the oxygen vacancy with 2 adjacent Hf replaced by 2 La near the interface between amorphous HfO2 and amorphous InGa3Zn2O8 (a-HfO2 side of interface 1, d = 0.2 Å) was studied in DFT (r2SCAN) (remark: one site in one model; includes a wider rearrangement of the stack; a lower structure may be missing; not checked against measurements), where its passivation reaction energy (negative if exothermic) exchanging atoms with double hcp La and hcp Hf (Fermi level at mid-gap of amorphous InGa3Zn2O8) equals 3.18 eV.